First-principles data

Task: estimate the PBEsol result for neutral phosphorus on the indium site (P_{In}) (4-fold site) in trigonal In2Al2N3P in P3m1 (relative to the pure elements, supercell of 32 atoms).
Answer: formation energy -1.8 eV

Task: estimate the PBEsol result for the neutral calcium vacancy (V_{Ca}) (site 2 of 3) in monoclinic SrCa5Ag6 in P2/m (relative to the pure elements, supercell of 24 atoms).
Answer: formation energy 0.9 eV

Q: What does MACE-MPA-0 (machine-learned potential) give for neutral hydrogen at an interstitial site (H_{i}) in orthorhombic La3SbO7 in Cmcm (relative to the pure elements, supercell of 44 atoms)?
A: The formation energy is 0.3 eV.

Q: What does r²SCAN+rVV10 give for the neutral sodium vacancy (V_{Na}) in monoclinic NaInP in C2/m (relative to the pure elements, supercell of 36 atoms)?
A: The formation energy is 1.6 eV.

Task: estimate the r2SCAN result for neutral interstitial selenium (Se_{i}) in trigonal MgZn5Se2Te4 in P3m1 (relative to the pure elements, supercell of 36 atoms).
Answer: formation energy 1.3 eV

Task: estimate the HSE06 result for a neutral Si-on-Ge antisite (next to 2 Ge and 2 Si) in Ge4SiC in I-4m2 (30-atom cell, from the pure elements) (remark: doubtful: it includes the strain energy of another functional's geometry).
Answer: formation energy -0.1 eV

Q: What does vdW-DF-C09 give for the neutral gold vacancy (V_{Au}) (site 3 of 3) in orthorhombic PtAu3 in Pmm2 (32-atom cell, Pt-rich growth conditions) (remark: doubtful: it includes the strain energy of another functional's geometry)?
A: The formation energy is 1.5 eV.

Q: What does r2SCAN give for neutral boron at an interstitial site (B_{i}) in orthorhombic Mo5Cr3N8 in Pmm2 (relative to the pure elements, supercell of 32 atoms) (remark: doubtful: the cells may be in different spin or electronic states, so their differences needn't come from the stated change)?
A: The formation energy is 2.6 eV.

Task: estimate the PBEsol result for the neutral tin vacancy (V_{Sn}) in trigonal SnPt3S4Se4 in P3m1 (relative to the pure elements, supercell of 48 atoms) (remark: doubtful: it includes the strain energy of another functional's geometry).
Answer: formation energy 4.6 eV

Q: What does PET-OMat-S (machine-learned potential) give for the neutral zirconium vacancy (V_{Zr}) in orthorhombic Sc3ZrN4 in Cmmm (relative to the pure elements, supercell of 32 atoms)?
A: The formation energy is 5.3 eV.

Q: What does PET-OMAD-S (machine-learned potential) give for neutral hydrogen at an interstitial site (H_{i}) in monoclinic Ti3Ni4Ge2Si2 in C2/m (relative to the pure elements, supercell of 33 atoms)?
A: The formation energy is 0.3 eV.

Task: estimate the PBEsol result for neutral cobalt on the manganese site (Co_{Mn}) in cubic MnRuCoGa in F-43m (relative to the pure elements, supercell of 32 atoms).
Answer: formation energy 0.8 eV

Task: estimate the LDA result for the neutral zirconium vacancy (V_{Zr}) (site 2 of 2) in hexagonal ordered Zr3Ga0.5Al0.5 in P-6m2 (relative to the pure elements, supercell of 24 atoms) (remark: doubtful: it includes the strain energy of another functional's geometry).
Answer: formation energy 2.3 eV

Task: estimate the vdW-DF-C09 result for a neutral In vacancy (11-fold site) in ZrIrIn5 in P4/mmm (28-atom cell, from the pure elements) (remark: doubtful: it includes the strain energy of another functional's geometry).
Answer: formation energy 1.0 eV

Task: estimate the MACE-MPA-0 (machine-learned potential) result for neutral oxygen at an interstitial site (O_{i}) in orthorhombic ordered Mg0.5Hg0.5Se in Pmn21 (relative to the pure elements, supercell of 32 atoms).
Answer: formation energy -1.0 eV

Q: What does PET-MAD-S 1.6 (machine-learned potential) give for the neutral phosphorus vacancy (V_{P}) in a sheet of AsP (32-atom cell, P-rich growth conditions)?
A: The formation energy is 1.6 eV.

Q: What does r²SCAN+D3(BJ) give for the neutral chlorine vacancy (V_{Cl}) (site 1 of 3) in monoclinic titanium trichloride in C2/c (32-atom cell, Ti-rich growth conditions)?
A: The formation energy is 0.7 eV.

Task: estimate the PBEsol result for the neutral bromine vacancy (V_{Br}) in rhombohedral cesium strontium bromide in R-3 (relative to the pure elements, supercell of 30 atoms).
Answer: formation energy 4.1 eV

Q: What does MS-PBEl give for the neutral lutetium vacancy (V_{Lu}) in hexagonal LuIr3B2 in P6/mmm (relative to the pure elements, supercell of 36 atoms) (remark: doubtful: it includes the strain energy of another functional's geometry)?
A: The formation energy is 4.3 eV.

Q: What does HSE06+D3(BJ) give for neutral selenium on the sulfur site (Se_{S}) (site 1 of 4) in trigonal Hf2PtS4Se2 in P3m1 (relative to the pure elements, supercell of 36 atoms) (remark: doubtful: it includes the strain energy of another functional's geometry)?
A: The formation energy is 0.5 eV.

Task: estimate the PBEsol result for the neutral antimony vacancy (V_{Sb}) (next to 2 Ca, 2 Hf and 6 Sb) in tetragonal CaHfAg2Sb4 in P4mm (relative to the pure elements, supercell of 32 atoms).
Answer: formation energy 0.5 eV

Q: What does MACE-MPA-0+D3(BJ) (machine-learned potential) give for a neutral Sr vacancy in SrAsH in R3m (36-atom cell, from the pure elements)?
A: The formation energy is 4.1 eV.

Q: What does SCAN give for a neutral Al-on-Rh antisite (site 1 of 2) in Ti6Rh7Al16 in Fm-3m (29-atom cell, from the pure elements) (remark: doubtful: it includes the strain energy of another functional's geometry)?
A: The formation energy is 3.5 eV.

Q: What does MACE-MPA-0+D3(BJ) (machine-learned potential) give for a neutral Rb interstitial in Cs2RbAlCl6 in Fm-3m (30-atom cell, from the pure elements)?
A: The formation energy is -0.3 eV.

Task: estimate the PBEsol result for neutral phosphorus on the gallium site (P_{Ga}) (site 1 of 3) in monoclinic In4Ga3P3As4 in Cm (relative to the pure elements, supercell of 42 atoms) (remark: doubtful: it relaxed to a cell whose proportions differ from the given one's by over 8%).
Answer: formation energy 2.2 eV

Task: estimate the HSE06 result for neutral gold on the palladium site (Au_{Pd}) (next to 3 Au, 4 Pd and 5 Pt) in monoclinic Pt3Pd4Au in C2/m (relative to the pure elements, supercell of 32 atoms) (remark: doubtful: it includes the strain energy of another functional's geometry).
Answer: formation energy 0.0 eV

Task: estimate the LDA result for the neutral molybdenum vacancy (V_{Mo}) in rhombohedral Ta3Mo2 in R-3m (35-atom cell, Ta-rich growth conditions) (remark: doubtful: it includes the strain energy of another functional's geometry).
Answer: formation energy 3.7 eV

Q: What does PBEsol give for neutral platinum on the iron site (Pt_{Fe}) (site 2 of 3) in tetragonal Fe3Co4Pt2Ni in P4mm (relative to the pure elements, supercell of 40 atoms)?
A: The formation energy is 0.1 eV.

Q: What does PET-MAD-S 1.6 (machine-learned potential) give for neutral hydrogen at an interstitial site (H_{i}) in rhombohedral Fr3Cu3As2 in R-3m (relative to the pure elements, supercell of 32 atoms)?
A: The formation energy is 1.0 eV.

Task: estimate the r²SCAN+D4+SOC result for neutral tellurium on the zinc site (Te_{Zn}) (next to 3 Se and 1 Te) in trigonal ordered ZnSe0.5Te0.5 in P3m1 (relative to the pure elements, supercell of 36 atoms) (remark: doubtful: it includes the strain energy of another functional's geometry).
Answer: formation energy 3.2 eV

Task: estimate the r²SCAN+rVV10 result for neutral nickel on the indium site (Ni_{In}) in cubic LiZrNiIn in F-43m (relative to the pure elements, supercell of 32 atoms).
Answer: formation energy 2.8 eV

Task: estimate the r²SCAN+rVV10 result for the neutral silicon vacancy (V_{Si}) in orthorhombic Ba2Au3Si in Pmm2 (relative to the pure elements, supercell of 24 atoms).
Answer: formation energy 0.7 eV